Simulation summary

Task: estimate the DFT-PBEsol result for Sr₄Al₂Ir₂SbAsO₆ (space group P4mm).
Answer: bulk modulus K 105 GPa

Q: What does DFT-r2SCAN give for Ag₄MgCdGe₂Te₈ (space group P4̄)?
A: The formation energy per atom is -0.3 eV per atom.

Task: estimate the DD-r2SCANH with spin-orbit coupling result for rock-salt rubidium hydride (space group Fm3̄m).
Answer: lowest direct band-to-band transition energy minus band gap in DD-r2SCANH 0.00 eV

Task: estimate the DFT-r2SCAN result for K₃BaMn₆Ga₂As₈ (space group P3̄m1).
Answer: shear modulus G 27 GPa and modulus of elasticity 66 GPa

Task: estimate the DFT-r2SCAN result for LuHfCN (space group P4/mmm).
Answer: formation energy per atom -1.5 eV per atom

Q: What does DFT-r2SCAN give for Li₂Pt₃Ga (space group P3̄m1)?
A: The net magnetization is 0.0 μ_B/atom.

Q: What does DFT-r2SCAN give for karrooite (magnesium dititanate)?
A: The net magnetization is 0.0 μ_B/atom.

Task: estimate the DFT-HSE06 result for CeHf₇O₁₆ (space group P1).
Answer: formation energy per atom -3.6 eV per atom

Q: What does DFT-r2SCAN give for LiLaMg₂(321) (space group Fm3̄m)?
A: The electron work function is 3.0 eV.

Q: What does DFT-HSE06 give for DyTaN₂S (space group P3m1) (remark: 4f levels left out)?
A: The calculated direct gap Eg^dir is 2.50 eV.

Q: What does DFT-PBEsol give for Mo4N3H (space group P63/mmc)?
A: The theoretical density is 9.36 g/cc, the energy relative to the most stable decomposition products is 19 meV per atom and the total DOS at the Fermi energy is 0.47 per eV per atom.

Q: What does r2SCAN+rVV10, from the optical spectrum give for Mg4Zr7N11 (space group C2/m)?
A: The intraband plasma frequency is 4.15 eV.

Q: What does PBEsol with the coupling to phonons give for Cu₇Be₆ (space group R3̄m)?
A: The Sommerfeld coefficient is 15.34 mJ/(mol K²).

Q: What does strained cells' levels (r2SCAN, without spin-orbit coupling) give for CaBi₂O₆ (space group P3̄1m)?
A: The electron deformation potential is 4.2 eV.

Q: What does r2SCAN+U give for Rb₄Cu₂HgO₄ (space group Pmna)?
A: The formation energy per atom is -1.1 eV per atom.

Q: What does DFT-r2SCAN give for LaAg₈In₄ (space group I4/mcm)?
A: The bulk modulus K is 81 GPa.

Q: What does Boltzmann equation in PET-MAD, on a structure that the potential relaxed and DFT didn't give for ordered Ga₀.₂Al₀.₈N (space group R3m) (temperature: 300, grain: 20)?
A: The mean lattice thermal conductivity κL at 300 K (BTE, machine learning potential) is 128.71 W/m-K, the direction-averaged LTC in the isotopically pure limit at 300 K (MLP-based phonon BTE) is 134.69 W/m-K, the average phonon linewidth-to-frequency ratio at 300 K from the Boltzmann transport equation with a machine-learned interatomic potential is 0.20 %, the proportion of heat-carrying phonon scattering due to 4-phonon interactions at 300 K (Peierls-Boltzmann equation, machine-learning force field) is 2.1 %, the κ-weighted median phonon MFP (MLIP, BTE, 300 K) is 119.7 nm and the average lattice thermal conductivity at 300 K for a grain size of 20 nm (BTE, machine-learning potential) is 21.51 W/m-K.

Q: What does DFT-r2SCAN give for ordered Mg₀.₇₅Cd₀.₂₅S (space group P4̄3m)?
A: The shear modulus G is 20 GPa and the modulus of elasticity is 54 GPa.

Task: estimate the r2SCAN+rVV10 result for Sc₃S₄ (space group Cmmm).
Answer: average volume per atom 20 Å³ per atom

Q: What does DFT-r2SCAN give for the (0001) surface of Ca6LaPt3 (space group P63mc)?
A: The specific surface energy is 0.7 J/m².

Task: estimate the AMSET without the carriers' screening of phonons (r2SCAN's bands fitted to HSE06's, with spin-orbit coupling) result for Au₃TaTe₄ (space group P4̄3m) (temperature: 600, bands: hse06, carriers: electrons, doping: 19).
Answer: μn at 600 K from AMSET 6 cm² V⁻¹ s⁻¹, AMSET electron mobility along the second-best axis at 600 K 6 cm² V⁻¹ s⁻¹, polar optical phonon (POP) fraction of intrinsic electron scattering at 600 K 87 %, electron POP scattering rate at 600 K (undoped crystal) 81.6 per ps, electron mobility at n = 10¹⁹ cm⁻³ and 600 K (AMSET) 4 cm² V⁻¹ s⁻¹ and σ (AMSET, ne = 10¹⁹ cm⁻³, T = 600 K) 7 S/cm

Task: estimate the DD-r2SCANH result for KPS₂ (space group Cc).
Answer: calculated energy gap 4.3 eV

Task: estimate the DFT-r2SCAN result for Al₂H₃F₃(011) (space group P1) (remark: may be polar).
Answer: specific surface energy 1.9 J/m²

Q: What does DD-RSH-CAM with spin-orbit coupling give for antimony(V) sulfide (space group P2₁)?
A: The calculated energy gap is 1.9 eV.